{"compound": "AlB2-type HfB2", "space_group": "P6/mmm", "system": "(10-11) surface, 19.2 Å film", "method": "r²SCAN+SOC", "work function [eV]": 4.3, "expt.": "HfB2 (P6/mmm): work function = 3.6 eV (298 K)"}
{"compound": "Cu4Zn3Al2", "space_group": "P-3m1", "system": "(10-10) surface, 14.3 Å film", "method": "GGA-PBEsol", "remark": "doubtful: the cells may differ in a second way, such as a distortion that only some of them made, so their differences needn't come from the stated change", "work function [eV]": 4.4}
{"compound": "Pd2Co", "space_group": "Immm", "system": "(001) face, 8.1 Å film", "method": "BLYP", "work function [eV]": 4.2}
{"compound": "Y3GeTe2", "space_group": "Immm", "system": "(100) surface, 8.4 Å film", "method": "LDA", "work function [eV]": 3.7}
{"compound": "Zr8Sn", "system": "(110) film, about 14 Å thick ({100} on the underlying cubic axes), with Hf for the outermost Zr", "method": "HSE", "work function [eV]": 3.9}
{"compound": "InZrSc", "space_group": "P6_3/mmc", "system": "(10-10) face, 13.0 Å film", "method": "r²SCAN", "work function [eV]": 3.6}
{"compound": "Ti2Zr3Mg", "space_group": "P4/mmm", "system": "(110) face, 8.5 Å film", "method": "r²SCAN", "work function [eV]": 3.8}
{"compound": "GaNbHf2", "system": "(110) surface slab, about 7 Å thick, with In for the outermost Ga", "method": "r²SCAN", "work function [eV]": 4.6}
{"compound": "Au2Nb", "space_group": "Cmcm", "system": "(001) face, 12.0 Å film", "method": "r²SCAN", "work function [eV]": 4.8}
{"compound": "Rh3Mn2Sb", "space_group": "P-3m1", "system": "(10-10) face, 11.3 Å film", "method": "r²SCAN", "work function [eV]": 4.2}
{"compound": "Sn3Ni2", "space_group": "P6_3/mmc", "system": "(0001) face, 12.4 Å film", "method": "r²SCAN", "work function [eV]": 4.0}
{"compound": "TaNbWMo", "system": "(110) film, about 9 Å thick, with Ru for the outermost Mo", "method": "HSE", "work function [eV]": 4.5}
{"compound": "Ag5Zr", "space_group": "C2/m", "system": "(110) face, 11.0 Å film", "method": "HSE", "work function [eV]": 4.1}
{"compound": "Y4Pd2Ag", "space_group": "R-3m", "system": "(10-11) surface, 4.2 Å film", "method": "r²SCAN", "work function [eV]": 2.5}
{"compound": "Pb4S3Se", "space_group": "Pmmn", "system": "(100) face, 10.5 Å film", "method": "GGA-PBEsol", "remark": "doubtful", "work function [eV]": 4.3}
{"compound": "ReBe2", "system": "(10-10) surface slab, about 11 Å thick, with Zn for the outermost Be", "method": "MS-PBEl", "work function [eV]": 4.5}